Calculated properties

PBEsol predicts that a W substitutional on In in IGZO (ZnInGaO4) [R3m] (ordered structure, +3 charge state) (remark: its small supercell probably lowers the symmetry) has a separation between tungsten and its 6th closest neighboring oxygen atom of 2.01 Å and a spring constant along the line from tungsten to the 6th closest oxygen atom of 3.8 eV/Å².